First-principles data

binary-encounter-Bethe (BEB) theory on G0W0 levels//ωB97X-D3(BJ) predicts that gaseous In(SiCl3)Cl2 (name: dichloro(trichlorosilyl)indium) (remark: this method missed its lab check) has a maximum of the total ionization cross section σ_ion(E) for electron collisions of 23.1 Å². LDA on PBEsol geometries gives Cl randomly substituted for Mo in Mo (Im-3m, #229) (3.0 per 100 lattice sites) a DOS at EF of 0.60 states/(eV atom). r2SCAN+rVV10 gives the band of the O-H stretch of weakly hydrogen-bonded OH bonded to Ga (one mode per cell) at the reacting site before the step O-H* + O-SiH2(NHtBu)* → (O)2SiH2* + tBuNH2 (earlier: SiH2(NHtBu)2 binds at O-H and loses NHtBu as tBuNH2) on a-InGaZnO4 terminated by OH at an areal density of 6.9 nm⁻² (1.2 nm² cell) (remark: such values missed their lab check in r2SCAN+rVV10; one small patch, and a learned potential made the glass) a wave number (harmonic) of 3817 cm⁻¹ and a harmonic frequency ω of the deuterated analog (D for H) of 2778 cm⁻¹. HSE06 gives the Fe-Mg pair (Fe_Ga–Mg_Ga) in α-GaN (charge -1, spin 5/2, about Cs symmetry, nucleus: Ga with 4 N at 1.94 to 1.95 Å, 3.19 Å from the atom with the most spin, mean of 2 alike) (remark: the isotropic part lacks core polarization) a principal value of A(⁶⁹Ga) closest to zero of 5.16 MHz, a ⁶⁹Ga A-tensor eigenvalue of intermediate magnitude of 5.94 MHz and a largest-magnitude principal value of the ⁶⁹Ga hyperfine tensor of 8.25 MHz. r2SCAN ΔSCF predicts that an O atom (of a hydroxyl; neighbours Ga at 1.93 Å (which has 5 O), In at 2.41 Å (7 O); H at 0.971 Å; 0.97 Å from the defect) at interstitial H (charge +1; as a hydroxyl; nearest metals Ga at 2.3 Å, In at 2.7 Å, Ga at 3.1 Å, In at 3.3 Å and Ga at 3.3 Å) in amorphous In-Ga oxide (In:Ga = 1:2) (remark: a learned potential made the glass; without the cell's charged background, about 0.2 eV higher per unit of positive charge) has an O 1s XPS binding energy shift vs. the mean over O atoms in the defect-free film of 1.74 eV. HSE06 on r2SCAN geometries predicts that an O atom (bonded to 4 In; 2.74 Å from the defect) at interstitial H (charge +1; as a hydroxyl; nearest metals In at 2.5 Å, In at 2.5 Å, In at 2.6 Å, In at 2.7 Å and In at 3.5 Å) in amorphous ternary oxide containing indium and zinc in a mole ratio of 1 to 2 (remark: such values missed their lab check; a learned potential made the glass; includes a lasting rearrangement of the glass) has a NQCC C_Q for ¹⁷O of -1.97 MHz. BEEF-vdW on rev-vdW-DF2 geometries gives an ordered monolayer of the thiol C11H24OS (R-SH → RS* + ½ H2, R = 11-hydroxyundecyl) on bare (110)-oriented tantalum surface (5.21 molecules per nm², 2 per cell) (remark: this kind of calculation missed its lab check; such changes were mostly too negative) a work function change upon coating of -1.86 eV. transition-state theory with Eckart tunneling on CCSD(T)//ωB97X-D3(BJ) predicts that the metathesis reaction WH3Cl2 + AlH3 → WH4Cl + AlH2Cl in the gas phase (remark: not checked against measurements; in ωB97M-V at 300 °C it's limited by collisions, so only an upper bound; one step's saddle wasn't found in DFT; part of the path wasn't followed, so the barrier may be higher; overstated, as the saddle lies below the reactants; the pair may be trapped as a complex; strong spin-orbit coupling is left out; its basis overbinds saddles with such heavy atoms, so the barrier is probably too low) has a log₁₀[k∞(100 °C)/(cm³ molec⁻¹ s⁻¹)] of -9.4, a log₁₀[k∞(200 °C)/(cm³ molec⁻¹ s⁻¹)] of -9.3, a log₁₀[k∞(300 °C)/(cm³ molec⁻¹ s⁻¹)] of -9.3 and a log₁₀[k∞(400 °C)/(cm³ molec⁻¹ s⁻¹)] of -9.3. r2SCAN+rVV10 predicts that the reaction O-H* + WF6 → O-WF5* + HF (first ligand exchange) on hydroxylated bixbyite Y2O3(111), with 3.1 bridging OH per nm² (1.94 nm² cell) (remark: a more strongly bound state lies off this path) has a ZPE shift of the initial-state adsorption energy (before reaction) of 0.06 eV. PBEsol on HSE06 geometries gives a pair made of antisite Si on the C sublattice and vanadium on the Si site in 4H-SiC (4H polytype, charge +2, spin 1/2, on the hexagonal site of C and the hexagonal site of Si, about Cs symmetry, nucleus: Si with 4 C at 1.82 to 1.95 Å and 1 V at 2.42 Å, 2.42 Å from the atom with the most spin, mean of 2 alike) (remark: the isotropic part lacks core polarization) an isotropic part of the ²⁹Si hyperfine tensor of 2.35 MHz and an anisotropic ²⁹Si hyperfine constant b (A∥ = a + 2b) of -1.48 MHz. r2SCAN predicts that an O atom (bonded to 3 Ga at 1.87 to 1.92 Å) (the higher in coupling of 2 such) in amorphous ternary oxide containing gallium and zinc in a mole ratio of 2 to 1 (defect-free, quenched sample 7) (remark: such values missed their lab check; a learned potential made the glass) has a NQCC C_Q for ¹⁷O of 5.93 MHz and an electric field gradient asymmetry parameter of 0.27. transition-state theory with Eckart tunneling on r2SCAN-D4//ωB97X-D3(BJ) gives the gas-phase oxygen transfer WCp2 + N2O → WOCp2 + N2 (remark: the same calculation in ωB97M-V missed its lab check on rates; spin-contaminated; needs a change of spin, so may be far slower; strong spin-orbit coupling is left out; a far lower saddle may exist) a log10 of the high-pressure-limit rate constant (cm³ molecule⁻¹ s⁻¹) for the singlet pathway at 100 °C of -20.6, a log10 of the high-pressure-limit rate constant (cm³ molecule⁻¹ s⁻¹) for the singlet pathway at 200 °C of -19.1, a log10 of the high-pressure-limit rate constant (cm³ molecule⁻¹ s⁻¹) for the singlet pathway at 300 °C of -18.1 and a log10 of the high-pressure-limit rate constant (cm³ molecule⁻¹ s⁻¹) for the singlet pathway at 400 °C of -17.4. HSE06 gives monoclinic P21/c Hf0.5Zr0.5O2 co-doped with Sc (9.38%) and V (9.38%) on the cation sublattice (stress-free, one quasi-random Hf13Zr13Sc3V3O64 cell) (remark: not checked against measurements) an average high-frequency dielectric constant ε∞ of 4.55. DD-PBE0 on r2SCAN geometries predicts that a single interstitial Co atom in a-Ta2O5 (Fermi level at mid-gap) (remark: not checked against measurements; a learned potential made the glass) has a lowest-energy charge state of 2 e. r2SCAN gives an O atom (bonded to 3 In and 1 Zn; 2.81 Å from the defect) at interstitial H (charge -1; as H on metal; nearest metals Zn at 1.8 Å, In at 1.9 Å, In at 2.9 Å, In at 3.3 Å and In at 3.4 Å) in In-Ga-Zn oxide (amorphous, 10:1:1 metal atomic ratio) (remark: not checked against measurements; a learned potential made the glass; the structure isn't a minimum in HSE06; usually not the lowest form at this charge; without the cell's charged background, about 0.2 eV higher per unit of positive charge; with the core hole its sign may differ) an initial-state chemical shift of the O 1s binding energy from its mean in the defect-free film of 0.03 eV and a ΔEB(O 1s, initial state) with respect to the same site in the defect-free cell of -0.04 eV. r2SCAN+rVV10 predicts that the band of the rock of NH2 bonded to Si (mixed with the Si-N stretch of NH2 bonded to Si; motion of the slab's own bonds; the lower in wavenumber of 2 such; one mode per cell) at the reacting site after the step N-H* + N-Hf(NH2)3* → (N)2Hf(NH2)2* + NH3 (earlier: HfCl4 binds at N-H and loses Cl as HCl, then NH3 replaces the grafted group's Cl with NH2, releasing HCl (three times)) on β-Si3N4(0001) with 6.0 NH2/nm² and 6.0 NH/nm² (1.5 nm² cell) (remark: such values missed their lab check in r2SCAN+rVV10; the product may have lower forms; less sure, as it couples to atoms that were held) has a wave number (harmonic) of 884 cm⁻¹.